Calculated properties

According to r²SCAN+rVV10, one Ar atom in amorphous Sc2O3 network (transition-state structure in one cell's limiting constriction, whose centre lies 2.05 Å from the nearest atom of the undistorted network, shortest contact 2.46 Å from guest Ar to host O) (remark: a learned potential made the glass; bonds of the glass change; the gas only turns or shifts at the saddle; a lower path may be missing) has a Bader charge of Ar of -0.04 e, a largest displacement of an atom of the glass of 1.01 Å and a strain energy of the glass of 2.60 eV.

According to DFT (r2SCAN), an argon interstitial defect in IrAl (Pm-3m) (ground-state configuration, Ar adjacent to 4 Al and 2 Ir) (remark: the real crystal is probably full of vacancies, unlike this ideal one) has a Bader charge of Ar of -0.46 e and a Bader volume of Ar of 12.6 Å³.